the gas-phase reaction between Zn(CH3)2 and atomic H yielding Zn(CH2)(CH3) and H2 by abstraction was studied in transition-state theory with Eckart tunneling on PW6B95-D3(BJ)//ωB97X-D3(BJ), where its log₁₀ of the rate coefficient in cm³ molecule⁻¹ s⁻¹ at 100 °C in the high-pressure limit equals -13.9, its log₁₀ of the rate coefficient in cm³ molecule⁻¹ s⁻¹ at 200 °C in the high-pressure limit equals -13.2, its log₁₀ of the rate coefficient in cm³ molecule⁻¹ s⁻¹ at 300 °C in the high-pressure limit equals -12.7 and its log₁₀ of the rate coefficient in cm³ molecule⁻¹ s⁻¹ at 400 °C in the high-pressure limit equals -12.3.